GaZnFe2 in P4/mmm, no. 123, neutral iron monovacancy, 32-atom cell by PBEsol+DMFT -> largest long-lived d-shell local moment in the paramagnetic state 1.976 μ_B, largest instantaneous d-shell magnetic moment 2.385 μ_B